First-principles data

crystal	space group	system	theory	remark	EA [eV]
CuAsSe2	Pnma	two-dimensional structure, 2-layer	HSE12s+SOC	-	4.48
Bi2O2S	Pnnm	(001) surface, 7.6 Å film	PBEsol	-	3.34
ZnSnSSe	P3m1	two-dimensional structure, 1L	r2SCAN+rVV10	doubtful	3.84
NiBa2F6	-	film, in (0001) orientation,, ≈9-Å-thick layer with the outermost Ba substituted by Ca, indices in the ordered crystal's lattice basis	rVV10	-	3.56
PtSn2S4Se2	-	neutral vacant Se site (next to 1 Pt and 2 Sn) in a sheet, calculated in a cell of 27 atoms	rev-vdW-DF2	doubtful	5.06
HfAg2Cl6	P-31m	two-dimensional structure, 1L	rVV10	-	4.47
AuSrAs(11-20) surface	P63/mmc	4.5 Å thick film	HSE06	-	2.75
Ag2GeS2Te(100) surface	Imm2	4.1 Å thick film	optB88-vdW	-	4.00
GaBP2(11-20) surface	P3m1	7.0 Å thick film	PBEsol	-	4.28
SnPb4Se5(100) surface	C2/m	6.2 Å thick film	r2SCAN+rVV10	-	3.92
Al2NP	Cm	(010) surface, 6.9 Å film	HSE06	-	3.42
trigonal ZrLi2F6(11-20) surface	-	7.5 Å thick film	r2SCAN	-	3.13